Computed values

hydroxylated α-Al2O3(0001), with 15.3 bridging OH per nm², loss peak (mostly the O-H stretch of hydrogen-bonded OH bonded to two Al and Hf; the higher in wavenumber of 2 such) in the infrared difference spectrum (after less before, reacting groups only, field normal to the surface, 20 cm-1 line width) of the step O-HfCl3* + H2O → O-HfCl2(OH)* + HCl (earlier: HfCl4 binds at O-H and loses Cl as HCl), 1.4 nm² cell; r2SCAN+rVV10 (remark: such values missed their lab check in r2SCAN+rVV10; the product may have lower forms); harmonic frequency: 3402 cm⁻¹
NH2/Mo(321), 1.11 nm² cell; rev-vdW-DF2; E_form per adsorbate (mean, 12.6 nm⁻², reference states NH3(g), H2(g)): -0.91 eV; E_form per adsorbate (mean, 16.2 nm⁻², reference states NH3(g), H2(g)): -0.58 eV
gas-phase negative-ion formation process SiH + e⁻ → H + Si⁻; CCSD(T)//ωB97X-D3(BJ) (remark: not checked against measurements); reaction threshold energy from thermochemistry at 0 K: 1.64 eV
model native oxide of Mo: a-MoO3, 4.1 OH nm⁻², full inhibitor layer of butanal (bound by butanal → C4H8O*), 1.46 nm² cell, 4.8 molecules per nm²; r2SCAN+rVV10 (remark: one patch of a glass that a learned potential made; some protons have moved; this layer may not form); HOMO level of the slab relative to vacuum: -6.29 eV; conduction band minimum of the slab relative to vacuum: -4.36 eV